| compound | space group | functional | remark | magnetization M [μB per atom] |
|---|---|---|---|---|
| KTaS3 | Pnma, orthorhombic | r2SCAN+rVV10 | - | 0.00 |
| BaPd2Pb3 | P6/mmm | r2SCAN | - | 0.00 |
| CsVF3 | P6_3/mmc, hexagonal | r2SCAN+rVV10 | - | 0.00 |
| HfRh2Be | Fm-3m, cubic | r2SCAN | - | 0.00 |
| Na7NbSiSe8 | P2_1, monoclinic | r2SCAN | - | 0.00 |
| NaFeOSe | Pna2_1, orthorhombic | r2SCAN | - | 0.00 |
| pyrochlore KTaO3 | - | PBE | - | 0.00 |
| MgMoO3 | Cc, monoclinic | r2SCAN+U | - | 0.40 |
| U5N4S | P6_3/mmc, hexagonal | r2SCAN | the magnetic order is undecided | 0.29 |
| K2NiF4-type Ba2SnO4 | - | r2SCAN+rVV10 | - | 0.00 |
| TmLuPtAu | F-43m, cubic | PBE | 4f moments left out | 0.00 |
| C54 TiSi2 | Fddd | r2SCAN | - | 0.00 |
| HfIrAl | Pnma, orthorhombic | r2SCAN | - | 0.00 |
| HgH2 | Cmc2_1, orthorhombic | rev-vdW-DF2 | - | 0.00 |
| (H3O)Cl3 | Cm, monoclinic | r2SCAN+D4 | - | 0.00 |
| Na3TiSb2 | Ibam, orthorhombic | r2SCAN | - | 0.00 |
| AcOBr | P4/nmm, tetragonal | HSE06 | - | 0.00 |
| KRuF6 | R-3m, rhombohedral | r2SCAN+rVV10 | - | 0.00 |
| NiReCl6 | Fdd2 | r2SCAN+rVV10 | - | 0.12 |
| LiFeN | Pmn2_1, orthorhombic | r2SCAN | - | 0.00 |
| BeF2 | I-43m, cubic | r2SCAN | - | 0.00 |
| CsOH | Cmc21 | PBE | - | 0.00 |
| RbLuHfO4 | Pmc2_1, orthorhombic | HSEsol | - | 0.00 |
| RbAlO2 | Fd-3m, cubic | HSE06 | - | 0.00 |
| CsLaS2 | R-3m, rhombohedral | r2SCAN+rVV10 | - | 0.00 |
| SrV2(P2)(PO4)2 | C2/m | r2SCAN+U | - | 0.00 |
| La3EuO4Cl4 | P4mm | r2SCAN+D3 | - | 0.50 |
| Cu2ScS3 | R3m, rhombohedral | PBE | - | 0.00 |
| HgAl2Te4 | I-42m, tetragonal | r2SCAN+rVV10 | - | 0.00 |
| La3Nb2N6 | I4/mmm, tetragonal | r2SCAN | - | 0.00 |
| NaGaTe2 | I-42d, tetragonal | PBE | - | 0.00 |
| Cs4Sc3F13 | P4/mmm, tetragonal | r2SCAN | - | 0.00 |